Calculated properties

We ran RPA, on RPBE's structures on a (110)-oriented surface of Nb3W5 (Im-3m) (sites: 1) and found that its H adsorption energy (RPA) is -0.95 eV, its RPA adsorption energy of OH is -1.81 eV and its E_ads(H) − E_ads(OH) (RPA) is 0.85 eV.
When NaSn3Se6 (C2/m) is calculated with r²SCAN, the modulus of rigidity is 14 GPa and the modulus of elasticity in tension is 34 GPa.
When a (321)-oriented surface of Hf2In (I4/mcm) is calculated with r2SCAN+rVV10, the surface energy σ is 1.86 J/m².
We ran G0W0@r2SCAN on Cs2PbO2 (P-1) and found that its theoretical Eg^QP (G₀W₀) is 3.39 eV.
When the (013) surface of InGa2AlO6 (Pna21) is calculated with r²SCAN (remark: may be polar), the surface energy σ is 1.48 J/m².
We ran r²SCAN on Dy6MoO12 (R-3) and found that its V/N is 13.4 Å^3/atom.
We ran an estimate of Ce³⁺'s light (r2SCAN+U ΔSCF and a learned potential's force constants, scaled to measurement) on KGdSiS4 (P21/m) and found that its estimated Ce³⁺ 5d→4f emission energy is 2.72 eV.
When NiRhSn4 (P4/mmm) is calculated with r²SCAN, the magnetic moment is 0.00 Bohr magnetons per atom.
We ran r2SCAN+rVV10 on a (0001)-oriented surface of Bi4SeS5 (R-3m) and found that its surface energy σ is 0.14 J/m².
When Y2B4C (Immm) is calculated with r²SCAN, the V/N is 11.7 Å^3/atom.
We ran HSE on BaSeO3 (P21/m) and found that its theoretical energy gap is 5.28 eV.
We ran the study of a defect (r2SCAN, against HSE06's band edges) on Mg_i in Ba2Y2O5 (C2/m) and found that its defect formation energy (DFE) with EF at the center of the band gap, under defect-favoring growth conditions is -0.51 eV and its formation energy of the interstitial with the Fermi level at midgap, referenced to the pure element is -1.00 eV.
When Sc2Ni2In (P4/mbm) (compare: mixture) is calculated with PBEsol against the same mixture relaxed again, the formation energy with respect to competing phases (PBEsol) is 12 meV per atom.
We ran r2SCAN+rVV10 on a (100)-oriented surface of (NO2)2(S3O10) (Cc) and found that its surface energy σ is 0.13 J/m².
We ran r2SCAN+rVV10 on HgZn3Se4 (Pmn21) and found that its calculated density is 6.19 g/cc, its decomposition energy ΔEd (compound minus competing phases) is 15 meV per atom and its cohesive energy Ec is 2.74 eV atom⁻¹.
When a (001)-oriented surface of ScZr4N4 (I4/m) is calculated with r²SCAN, the WF is 2.60 eV.
Measurements on FeNi4 (fcc, Fm-3m) find a saturation moment per atom of 1 μB (0 K). We ran r²SCAN on FeNi4 (Cmmm) and found that its magnetic moment is 1.19 Bohr magnetons per atom.
When Y3Ag3Ga8 (Immm) is calculated with GGA-PBEsol, the magnetic moment is 0.00 Bohr magnetons per atom.
When Zn5Al2S8 (I-4m2) is calculated with r²SCAN, the calculated density is 3.52 g/cc, the decomposition energy ΔEd (compound minus competing phases) is 28 meV per atom and the cohesive energy Ec is 3.60 eV atom⁻¹.
When Mg6Cu2In (Immm) is calculated with r²SCAN, the formation energy from the elements is -0.08 eV atom⁻¹.
When Tl3S4 (R-3m) is calculated with r2SCAN+rVV10, the magnetic moment is 0.00 Bohr magnetons per atom.
When ZnIn2SeS3 (P2/m) is calculated with r2SCAN+rVV10, the magnetic moment is 0.00 Bohr magnetons per atom.
When Ta4NiB (P4/nbm) is calculated with r²SCAN, the K0 is 242 GPa.
We ran r2SCAN+rVV10 on In2AsSe (P4/mmm) and found that its modulus of rigidity is 40 GPa and its modulus of elasticity in tension is 101 GPa.
When GeIrSe (P21) is calculated with the study of doping limits (r2SCAN, against HSE06's band edges), the upper limit of the Fermi level under n-type doping, measured down from the CBM is 0.08 eV and the p-type pinning level E_pin − E_VBM is 0.33 eV.
When LaNiO3 (Pnma) is calculated with r²SCAN, the formation energy from the elements is -2.49 eV atom⁻¹.
We ran an estimate of Ce³⁺'s light (r2SCAN+U ΔSCF and a learned potential's force constants) on Ba3Ga4O9 (P-1) and found that its Ce(III) luminescence Stokes shift (est.) is 0.63 eV and its estimated FWHM of each of the two Ce³⁺ emission bands at 300 K is 318 meV.
We ran r²SCAN on Cu3NbTe2S2 (Cmm2) and found that its formation energy from the elements is -0.54 eV atom⁻¹.
We ran r2SCAN+rVV10 on the (100) surface of Tl2CrO4 (Pnma) (no spin) (remark: perhaps lowered by a distortion) and found that its surface energy σ is 0.33 J/m².
We ran HSE on Ag(AsF6)F (Pnma) and found that its theoretical energy gap is 2.95 eV.
When Cl_i in Cu2Al2TeS3 (C2) is calculated with the study of a defect (r2SCAN, against HSE06's band edges), the defect formation energy (DFE) with EF at the center of the band gap, under defect-favoring growth conditions is 2.71 eV and the formation energy of the interstitial with the Fermi level at midgap, referenced to the pure element is 0.84 eV.
When La24Al7RhO48 (Cm) is calculated with HSE, the calculated density is 5.86 g/cc and the decomposition energy ΔEd (compound minus competing phases) is 45 meV per atom.